splitting of CH<sub>3</sub>CH* into co-products CH<sub>3</sub>* and CH* on the (100) face of rhodium; harmonic transition-state theory on r2SCAN+rVV10//rev-vdW-DF2 (remark: the same calculation in rev-vdW-DF2 missed its lab check on barriers); log10 of the forward rate constant in s⁻¹ at 200 °C 2.7; log10 of the forward rate constant in s⁻¹ at 300 °C 4.6; log10 of the forward rate constant in s⁻¹ at 400 °C 5.8; 300 °C reverse rate constant per site at unit coverages, log10(k/s⁻¹) -0.8